Calculated properties

crystal & symmetry & method & largest longitudinal piezoelectric stress coefficient [C/m²] & largest longitudinal piezoelectric strain coefficient [pC/N] & largest longitudinal piezoelectric voltage coefficient [mV m/N] & largest piezoelectric shear coefficient [pC/N] & hydrostatic piezoelectric coefficient [pC/N] & largest coupling of a longitudinal thickness vibration [%] \\
\hline
NaBa4Be2Zr2B6O18Cl3 & P42nm & DFT-r2SCAN & 1.31 & 25.5 & 224.3 & 27.2 & 9.5 & 23.0 \\
Rb$_7$BaHfNb$_7$O$_{24}$ & R3m & DFT-r2SCAN & 4.80 & 61.4 & 102.2 & 119.9 & 18.4 & 34.6 \\